According to r2SCAN+D3(BJ)-ATM, the (100) face of Nb-Rh compound Nb₃Rh₇ (space group C2/m) (6.9 Å film) has a surface formation energy of 2.8 J m⁻². According to vdW-DF-cx, a Se dopant on a Te site in 1T-TiTe₂ (1 in 18) has an electronic DOS in a window of about ±0.4 eV centered on the Fermi energy of 0.521 states/eV per atom. According to LDA, Cs2RbIn9 (space group I-4m2) (remark: doubtful: it includes the strain energy of another functional's geometry) has an E_f of -0.2 eV/atom. At the r2SCAN level, a neutral Ni-site vacancy in barium nickel germanide Ba₂NiGe (space group R3m) (28-atom cell) shows an electronic DOS in a window of about ±0.4 eV centered on the Fermi energy of 0.834 states/eV per atom. At the PBEsol level, SrReF6 (space group Fm-3m) (remark: doubtful) shows an electron effective mass m* of 3.42 mₑ. At the BEEF-vdW level, an Al dopant on a Ge site in HgGeSb₂ (space group I-42d) (1 in 10) shows a substitutional energy of -0.3 eV. According to PBEsol, the (11-20) face of barium gold oxide BaAuO₂ (space group R-3m) (4.2 Å film) has a work function φ of 4.7 eV. According to PET-OMat-S (machine-learned potential), Zn substituting for Ga (site 3 of 3) in YCu6Ga6 (space group C2/m) (1 in 12) has a substitutional energy of 0.1 eV. According to r2SCAN, a Ba dopant on a K site in potassium indium hydride KInH (space group R-3m) (1 in 8) (remark: doubtful) has a cell parameter along the c axis of 20.83 Å. At the vdW-DF2 level, V substituting for Zr (site 2 of 2) in Mg2Zr3O8 (space group C2/m) (1 in 6) shows a net spin magnetization integrated over the cell of 1 μ_B and a largest single-site spin moment (m_max) of 0.887 μ_B. According to PBEsol, a neutral Ta antisite on the Ti site (site 3 of 3) in titanium tantalum tungsten carbide Ti₃TaWC₅ (space group R3m) (40-atom cell, from the pure elements) has a defect formation energy of 0.7 eV. According to r2SCAN, Na₄Y₂ScInSe₈ (space group C2/m) has an E_f of -1.7 eV/atom. According to LDA, Sb substituting for Se (site 3 of 4) in TiMo3Se8 (space group Pmm2) (1 in 16) (remark: doubtful: it includes the strain energy of another functional's geometry) has a substitutional energy of 1.9 eV. At the r2SCAN+SOC level, a Nb dopant on a Ta site in Ta-Mo compound Ta₄Mo₅ (space group I4/mmm) (1 in 12) shows an electronic DOS in a window of about ±0.4 eV centered on the Fermi energy of 0.655 states/eV per atom. At the HSE06 level, a neutral Rh-site vacancy in Hf-Rh-Al compound HfRh₂Al₅ (space group I4/mmm) (40-atom cell, from the pure elements) (remark: doubtful: it includes the strain energy of another functional's geometry) shows a defect formation energy of 2.5 eV. According to WC, L12 TaRh3 (space group Pm-3m) has an electronic DOS in a window of about ±0.4 eV centered on the Fermi energy of 0.597 states/eV per atom. According to r2SCAN-L, ordered MgSe₀.₅Te₀.₅ (space group P3m1) has a volume per atom of 29 A^3/atom. According to PBEsol+DMFT, CuAg₃Br₂Cl₆ (space group Cm) has a largest long-lived d-shell local moment in the paramagnetic state of 0.000 μ_B, a largest instantaneous d-electron local moment of 0.115 μ_B and a mass enhancement factor of 1.000. At the r2SCAN level, a (11-20)-oriented TiMo₂SiC₄ surface (space group P3m1) (8.3 Å film) shows an ionisation energy of 4.2 eV. According to SOGGA, a neutral K antisite on the Na site (site 1 of 2) in ordered K₀.₂Na₀.₈I (space group Immm) (30-atom cell, from the pure elements) has a defect formation energy of -0.3 eV. At the r2SCAN level, the (010) face of Cu-Ni-Sn compound Cu₂Ni₃Sn₂ (space group Cm) (5.8 Å film) shows a work function φ of 4.3 eV. At the PBEsol level, a Sn dopant on a Bi site in Y-Zr-Bi compound YZrBi (space group I4/mmm) (1 in 10) shows an electronic DOS in a window of about ±0.4 eV centered on the Fermi energy of 0.936 states/eV per atom. According to PET-OMat-S (machine-learned potential), a Nb dopant on a Ta site in zirconium tantalum silicide Zr₃TaSi₂ (space group Fmm2) (1 in 6) has a substitutional energy of -0.1 eV. At the PET-OMAD-S (machine-learned potential) level, a neutral Li-site vacancy in lithium tungsten fluoride Li₂WF₆ (space group P-31m) (27-atom cell, from the pure elements) shows a defect formation energy of 1.8 eV. According to r2SCAN, InAl4AsSb3P (space group Cm) has a hole conductivity effective mass (directional harmonic mean) of 0.298 mₑ and an enthalpy of mixing ΔH_mix from the Imm2 end members InAl₄AsSb₄ and InAl₄AsP₄ of 32.07 meV/atom. At the PBEsol level, L21 MnRu₂Sb shows a volume per atom of 15 A^3/atom. At the WC level, a (001) thin film of In-Sn compound InSn₂ (about 7 Å thick, with Pb for the outermost Sn) (remark: doubtful) shows an electronic DOS in a window of about ±0.2 eV centered on the Fermi energy of 0.571 states/eV per atom. At the r2SCAN+rVV10 level, a Fe dopant on a Ru site (site 5 of 7) in Ru-Co compound Ru₇Co₅ (space group P3m1) (14.3% Fe) (remark: not the ground state) shows an electronic DOS in a window of about ±0.4 eV centered on the Fermi energy of 0.988 states/eV per atom, a spin polarisation near the Fermi level of -19.30 %, a net spin magnetization integrated over the cell of 11.38 μ_B and a largest single-site spin moment (m_max) of 2.942 μ_B. According to PBEsol, a neutral Y-site vacancy (next to 2 As, 1 Sb and 3 Se) in Y₄SbAsSe₂ (space group P2/m) (32-atom cell, from the pure elements) has a defect formation energy of 2.7 eV. At the HSE06 level, a (10-10) thin film of ruthenium boride RuB (about 12 Å thick, with P for the outermost B) shows an electronic DOS in a window of about ±0.2 eV centered on the Fermi energy of 0.240 states/eV per atom. At the r2SCAN level, a 2D form of Sb₂CrS₆ (space group C2/m) (1 layer) shows an electronic DOS in a window of about ±0.2 eV centered on the Fermi energy of 0.384 states/eV per atom, a spin polarisation near the Fermi level of -22.48 % and a largest single-site spin moment (m_max) of 2.742 μ_B. At the HISS level, the (100) face of Zr-Ni-Cu compound Zr₄NiCu (space group I422) (9.8 Å film) shows a work function φ of 3.1 eV.